First-principles data

1. tetragonal K4Ca4Bi3As (potassium calcium bismuth arsenide) (I4mm, No. 107): DFT-HSE06 (remark: doubtful: it includes the strain energy of another functional's geometry) KCaAs–KCaBi mixing energy (P4/nmm endmembers as reference) 6.721 meV atom⁻¹
2. K2Ca2BiAs (P4mm): MACE-MPA-0 (machine-learned potential) KCaAs–KCaBi mixing energy (P4/nmm endmembers as reference) 10.07 meV atom⁻¹